DFT results

crystal  space group  theory  formation energy [eV/atom]  experiment
Zn3H2I4  Fdd2  HSE  -0.48  -
Mg4B2O3  #164  r²SCAN  -1.99  -
Tm2O3  R-3c  r²SCAN  -3.97  Tm2O3 (C-type, Ia-3): formation enthalpy -1889 kJ/mol
ZnBeSe2  #115  HSE  -0.87  -
Ti3AuN  #221  GGA-PBEsol  -1.13  -
Sc6Fe17Ga6Sb  #225  r²SCAN  -0.19  -
V3Cr3GaGe  Ia-3  r²SCAN  -0.17  -
fcc silver  -  r²SCAN  0.00  -
Hf2Ir5Be2Al  P4/mbm  r²SCAN  -1.02  -
BiTe2  #12  r²SCAN+rVV10  -0.18  -
MgAs2  #98  r²SCAN+rVV10  -0.41  -
barium cuprate (BaCuO2)  #152  r²SCAN+U  -1.83  -
Ag2HgSiSe3S  #8  r²SCAN+rVV10  -0.32  -
PbCoGeO4  #4  r²SCAN+U  -1.59  -
Ag2ZnSiTe4  #121  HSE  -0.27  -
TlBa6Zr6SbO21  #148  r²SCAN  -3.29  -
Zr6PtPb2  P-62m  r²SCAN  -0.51  -
CdGe4As2  #141  r²SCAN  -0.04  -
ordered Cd0.5Zn0.5Sb2  #14  r²SCAN+rVV10  -0.05  -
CdZnTeS  #156  HSE  -0.70  -
FeCo6Ni  Fm-3m  r²SCAN  0.00  -
GaSiTe  R-3m  r²SCAN+rVV10  -0.25  -
lithium peroxide (Li2O2)  #12  r²SCAN  -1.50  Li2O2 (hexagonal, P63/mmc): formation enthalpy -633.9 kJ/mol (298 K)
MgSc5Ti13N20  P1  r²SCAN  -1.93  -
Li7Mg6Pd6AgSn7  #146  r²SCAN+rVV10  -0.56  -
GaGeSe  #186  r²SCAN+D4  -0.45  -
vanadium oxytrifluoride (VOF3)  #14  r²SCAN  -2.87  -
Zr2RuGe2  #12  r²SCAN  -0.80  -
Sc2MgB6  #65  r²SCAN  -0.67  -
gallium oxide (Ga2O3)  #36  r²SCAN  -1.99  Ga2O3 (β, C2/m): formation enthalpy -260.3 kcal/mol, or -2.258 eV/atom (298 K)
SmCuO3  #167  r²SCAN+U  -2.25  -
CuCdBS3  Cc  r²SCAN+rVV10  -0.51  -